Calculated properties

| crystal | symmetry | system | functional | density of states within about 0.2 eV of the Fermi level [states/eV per atom] | spin polarisation near the Fermi level [%] | largest spin moment on one atom [μB] |
|---|---|---|---|---|---|---|
| orthorhombic Fe₂CoNi(110) surface | Pmmm | slab thickness = 7.9 Å | DFT-LDA | 1.640 | 1.75 | 2.217 |